First-principles data

La3Pd2NiSn3(10-10) slab (space group P-62m), 19.7 Å thick layer; r²SCAN; density of states within about 0.2 eV of the Fermi energy 0.410 states/eV per atom
Zr5Cu2Al(100) slab (space group I4/mmm), 8.6 Å thick layer; GGA-PBEsol; density of states within about 0.2 eV of the Fermi energy 1.151 states/eV per atom
CaIrO3 (space group Cmcm), Cl substituting for O (4-fold site), 1 in 18; HSE; density of states within about 0.4 eV of the Fermi energy 0.272 states/eV per atom
PtPd2Te3Se3(11-20) slab (space group P3m1), 5.9 Å thick layer; r²SCAN; E_vac − E_F 5.2 eV
ordered In0.25Al0.75P0.5As0.5(11-20) slab (space group R3m), 4.0 Å thick layer; r²SCAN; ionization energy 6.0 eV
ordered Zr0.5Ti0.5CoNiZn (space group P-4m2); BEEF-vdW (remark: doubtful: it includes the strain energy of another functional's geometry); mixing enthalpy with respect to I-4m2 TiCoNiZn and I-4m2 ZrCoNiZn 5.912 meV per atom
Ag3Te (space group Pm-3m); GGA-PBEsol; enthalpy of formation 0.0 eV atom⁻¹
Cu2Al3 (space group P-3m1); r2SCAN+rVV10; density of states within about 0.4 eV of the Fermi energy 0.222 states/eV per atom
Te2Se (space group R3m), sheet, 4 layers; MACE-MPA-0+D3(BJ) (machine-learned potential); cleavage energy 0.5 J/m^2
ZrIn2Ga (space group P4/mmm); r2SCAN+D3(BJ)-ATM; density of states within about 0.4 eV of the Fermi energy 0.402 states/eV per atom
YPt5Pd2 (space group Pbam), Li_Pd, 1 in every 8 substituted; MACE-MPA-0 (machine-learned potential); ΔE_sub -0.8 eV
NaLiZnTe2(11-20) slab (space group P3m1), 13.3 Å thick layer; PET-MAD-S 1.6 (machine-learned potential); surface formation energy 0.3 J/m^2
Ti9ZnIn2 (space group P4/mmm), V_Ti^{×} (site 3 of 4), 24 atoms per supercell; r²SCAN; density of states within about 0.4 eV of the Fermi energy 1.181 states/eV per atom
SrCaAg2As2 (space group P-3m1), (11-20) surface, 6.7 Å film; r²SCAN; surface formation energy 0.9 J/m^2
Ti5NiGa4 (space group P4/mmm); r2SCAN+rVV10; density of states within about 0.2 eV of the Fermi energy 0.737 states/eV per atom
TiPtS4 (space group P-3m1); rVV10; density of states within about 0.4 eV of the Fermi energy 0.259 states/eV per atom
Zr3Ti3Ge2Si (space group P-62m); GGA-PBEsol; density of states within about 0.4 eV of the Fermi energy 0.734 states/eV per atom
Hf2NbMo3 (space group R-3m), W_Hf, 1 in every 8 substituted; HSE (remark: doubtful: it includes the strain energy of another functional's geometry); ΔE_sub 1.2 eV
AgCu2Al (space group Pmmn); r²SCAN; density of states within about 0.2 eV of the Fermi energy 0.316 states/eV per atom
NiAg2Zn5(100) slab (space group I4/mmm), 10.0 Å thick layer; MACE-MPA-0 (machine-learned potential); surface formation energy 0.9 J/m^2
NiCuAl2 (space group Cm), neutral Al vacancy (next to 9 Al and 3 Ni), 36-atom cell; HSE; density of states within about 0.4 eV of the Fermi energy 0.366 states/eV per atom
Hf2IrPd, (001) film, about 9 Å thick (on the ordered crystal's own axes), with Ni for the outermost Ir; GGA-PBEsol; E_vac − E_F 4.0 eV
CaFeNiSi2(100) slab (space group I-4m2), 7.7 Å thick layer; PET-OMat-S (machine-learned potential); surface formation energy 1.6 J/m^2
Fe13Ge3 (space group Pm-3m), Bi_Fe (site 2 of 4), 1 in every 26 substituted; SevenNet-0 (machine-learned potential); ΔE_sub 1.8 eV